First-principles data

Formula & Space group & Theory & Electronic DOS in a window of about ±0.4 eV centered on the Fermi energy [states/eV per atom] \\
\hline
Nb$_2$B$_3$ & C2/c, No. 15 & LDA & 0.289 \\